Computed values

orthorhombic distrontium silicide (Pnma, no. 62); the study of doping limits (r2SCAN, against HSE06's band edges); n-type doping limit below the CBM -0.702 eV; p-type doping limit above the VBM -0.03 eV
Mg2CdS3 (Fdd2, no. 43); the study of doping limits (r2SCAN, against HSE06's band edges); n-type doping limit below the CBM -0.23 eV; p-type doping limit above the VBM 0.40 eV; larger of the n-type and p-type doping limits 0.40 eV